| compound | symmetry | case | method | remark | result |
|---|---|---|---|---|---|
| Cl_Se in free-standing monolayer 2H-WSe2 under 4% biaxial tensile strain | - | - | HSE06 | a carrier spreads over the cell; such sites, shapes and spins missed their lab check | net spin magnetic moment (q = 0) 1 μ_B; Cl–W bond length to the nearest neighbor (q = 0) 2.50 Å; Bader charge of Cl for the defect in charge state 0 -0.60 e |
| gaseous Ru(O2CH)2 | - | name: bis(formato)ruthenium | ωB97M-V//ωB97X-D3(BJ) | - | energy change on structural relaxation of the cation after vertical ionization -0.19 eV |
| aqueous cleavage of the Si-Si bond of SiH-Si at a corner of a ten-atom cage cut from silicon and capped with H, as on a (111) face (a cluster model of silicon) by F⁻ | - | associative pathway, 3 additional explicit waters, etchant concentration 1 mol/L | r²SCAN-D4/SMD//B3LYP-D4 | this method missed its lab check; no saddle was found, so a constrained structure stands in for it | relative Gibbs energy of TS2 (Si-Si cleavage, 25 °C, separated reactants = 0) 109.5 kJ/mol; G(TS3, Si-O forming) − G(separated reactants) at 25 °C 110.3 kJ/mol |
| Si–N bond rupture upon H3PO4 attack on the silicon nitride model compound Si(NHSiH3)2(OH)-NHSiH3 in aqueous media | - | associative pathway, 3 additional explicit waters, etchant concentration 1 mol/L | ωB97M-V/C-PCM//B3LYP-D4 | this method missed its lab check; the vibrations don't confirm a saddle; ωB97M-V's Si-N barriers are far below those from measured etch rates | overall free-energy barrier ΔG‡ (25 °C, largest climb from the reactants or any earlier minimum) 47.1 kJ/mol; log10 of the reaction rate per bond in 1/s from the Eyring equation at 25 °C with 1 M etchant 4.5 |
| AlN(10-10), with one OH on each top Al and one H on each top N, after replacing 6.5 OH per nm² by F | - | reaction OH(surface) + HF(g) → F(surface) + H2O(g), periodic surface cell, 0.93 nm² in area | rev-vdW-DF2//r²SCAN+rVV10 | not checked against measurements; the starting surface has a lower form | mean reaction energy between zero coverage and this coverage -0.43 eV; interval-averaged reaction energy (coverage from 4.3/nm² to the current coverage) -0.44 eV |
| ClF3 on am-HfO2 with a surface OH concentration of 6.7×10¹⁴ cm⁻² | - | molecular adsorption, coverage 0.84 nm⁻² | r²SCAN+rVV10 | one small patch, and a learned potential made the glass; at best metastable, as a reacted form is lower in r2SCAN+rVV10 | closest bonding distance of adsorbate F to surface Hf 2.37 Å; closest bonding distance of adsorbate Cl to surface O 1.95 Å; minimum H-bond length, surface O-H···F (H···acceptor distance) 1.83 Å; maximum change in Cl–F bond length upon adsorption 0.136 Å |
| ZnInGaO4 | R3m | Sn on Ga's site, ordered model, charge +1, no free-carrier scattering, averaged over directions | r²SCAN + T-matrix and Boltzmann transport | this method missed its lab check on dopants that give free carriers; the defect's scattering is probably a little low; the real, disordered material conducts heat much less well | defect concentration for a 10% reduction in lattice thermal conductivity at room temperature 1.7e+20 per cm³ |
| (101) surface of α-cristobalite SiO2 with a single-silanol density of 4.9 nm⁻² | - | surface O atom (bonded to Si, and to W of the adsorbate; 0.1 Å above the adsorbate-free surface's top heavy atom) beside the adsorbed product of the step O-WF5* + BEt3 → O-WEtF4* + BEt2F (earlier: WF6 binds at O-H and loses F as HF), surface coverage 0.61 nm⁻² | PBEsol ΔSCF on r²SCAN+rVV10 geometries | its lab check passed, but had no case like this; the product may have lower forms | O 1s core-level binding energy (CLBE, from the surface's pre-adsorption vacuum level, aligned to one measured peak) 538.40 eV; XPS chemical shift of O 1s from the substrate component 0.46 eV |
| amorphous Si4O5N2 | - | reaction Si-O + H2O → Si-OH + H-O of one molecule with one Si-O bond, at one 1.62 Å bond picked as typical, with the attacked Si bonded to 4 O, and the leaving O to 2 Si at an angle of 128° to the bond | transition-state theory on r²SCAN+rVV10 | not checked against measurements; a learned potential made the glass; the highest of 2 saddles; no tunnelling or back reaction | decadic logarithm of the kinetic prefactor in s⁻¹ with the zero-point vibrational term at 900 °C 12.6 |
| pseudomorphic Ni/Co(0001) | - | - | rev-vdW-DF2 | the same calculation in r2SCAN+rVV10 missed its lab check on wetting | energy change per atom on transferring metal from its unstrained bulk to monolayer 1 (negative when it wets) -0.12 eV; film growth energy per atom for monolayer 2, referenced to the relaxed bulk metal 0.02 eV; film growth energy per atom for monolayer 3, referenced to the relaxed bulk metal 0.01 eV; change in surface energy on adding the first monolayer, relative to the bulk metal -0.36 J/m^2; energy cost per atom of placing the first monolayer in the second layer, with the substrate's top layer above it 0.16 eV |
| hydroxylated anatase TiO2(001), with 4.7 terminal OH per nm² | - | O atom (in C9H21O6Ti; bonded to 2 O) of the adsorbed product of the step O-Ti(OiPr)3* + O3 → O-Ti(OiPr)2(OCMe2-OOOH)* (earlier: Ti(OiPr)4 binds at O-H and loses OiPr as iPrOH), coverage 0.78 per nm² | r²SCAN on r²SCAN+rVV10 geometries | the real surface's full reconstruction is left out; the product may have lower forms; less sure, as electrons probably drifted into a level that the hole pulls down | O Bader charge (core-hole state, incl. hole charge) 0.00 e; Bader electrons gained by the adsorbate upon core-hole creation (overestimates the charge transfer) 0.14 |
| the reaction COOH* → CO* + OH* on Al/Co-terminated CoAl(110) | - | - | RPBE//rev-vdW-DF2 | - | transition-state energy relative to the adsorbed reactant 0.49 eV |